- ScSe3Y (space group No. 11), in the unit cell of ScBiSe3: DFT-PBEsol mean nearest-neighbour distance 2.695 Å, mean distance d_avg of the 6 nearest atoms from the Y site 2.879 Å
- AgNi4PdSn8 (space group No. 12), (001)-plane biaxial strain: -1%: r²SCAN+rVV10 density of states N(E) averaged over approximately EF ± 0.4 eV 0.321 states/eV per atom, strain energy per atom 2.176 meV per atom, half-trace of the in-plane stress tensor (compression negative) -1.855 GPa
- PdPtB (space group P2/m): DFT-r2SCAN density of states N(E) averaged over approximately EF ± 0.2 eV 0.241 states/eV per atom
- C4TiW2Zr (space group No. 10): DFT-r2SCAN crystal density 10.59 g/cc, mean nearest-neighbour distance 2.188 Å, unit-cell parameter a 5.412 Å, lattice parameter b 3.127 Å, c-axis lattice parameter 5.445 Å, β angle of the conventional unit cell 109.3 degrees
- CuFSeSr (space group No. 129): HLE17 threshold energy for strong absorption (10 per micrometer) 3.427 eV, reflectance at 589 nm 16.80 %, RI at 589 nm 2.389, imaginary part of the refractive index at 589 nm 0.001, RI at 193 nm 2.060, imaginary part of the refractive index at 193 nm 1.120
- Al2Br3FH2 (space group No. 156): r²SCAN+D3(BJ) orientationally averaged effective hole mass (harmonic average) 1.392 m₀
- TaNb2W4Ti (space group R-3m): MACE-MPA-0 (machine-learned potential) bulk modulus 247 GPa
- AgInSn (space group No. 99), under 4 GPa pressure: SCAN density of states N(E) averaged over approximately EF ± 0.2 eV 0.384 states/eV per atom
- perovskite GaNdO3, (001) biaxial strain, ε∥ = +3%, ε⊥ = 0: MACE-MPA-0 (machine-learned potential) strain energy per atom 22.68 meV per atom, half-trace of the in-plane stress tensor (compression negative) 9.275 GPa
- CoCu2Pt2 (space group No. 164), +1.2% uniaxial strain parallel to [0001]: DFT-r2SCAN density of states N(E) averaged over approximately EF ± 0.2 eV 0.670 states/eV per atom, spin polarization P close to the Fermi level -49.37 %, largest local magnetic moment (spin contribution) 2.081 μB, strain energy per atom 1.479 meV per atom, longitudinal stress in uniaxial tension (+) or compression (−) 3.140 GPa
- MgSiO3 post-perovskite (space group Cmcm), -1% biaxial strain in the (001) plane: DFT-r2SCAN reflectance at 589 nm 7.544 %, RI at 589 nm 1.757, imaginary part of the refractive index at 589 nm 0.000, RI at 193 nm 1.966, imaginary part of the refractive index at 193 nm 0.038 [measured: unstrained MgSiO3 (enstatite (orthorhombic)): refractive index = 1.65 (at 589 nm, single value)]
- WCo2Zn (space group P4/mmm): DFT-PBEsol second-order elastic constant C13 184.2 GPa, second-order elastic constant C33 290.2 GPa, second-order elastic constant C44 158.3 GPa, Poisson's ratio (Voigt–Reuss–Hill average) 0.293, longitudinal wave velocity of the polycrystalline aggregate 5.497 km s⁻¹, transverse elastic wave velocity in the polycrystal 2.972 km s⁻¹
- Co7Ir (space group No. 187): DFT-r2SCAN density of states N(E) averaged over approximately EF ± 0.2 eV 0.795 states/eV per atom, spin polarization P close to the Fermi level -61.32 %, largest local magnetic moment (spin contribution) 1.888 μB
- Co2NiW (space group No. 119): SevenNet-l3i5 (machine-learned potential) volume 11.9 Å³ per atom
- GeTa3 (space group No. 82): DFT-HSE06 volume 17.3 Å³ per atom
- NiPt2Si3Zr3 (space group No. 44): DFT-r2SCAN (remark: doubtful) orientationally averaged effective hole mass (harmonic average) 0.785 m₀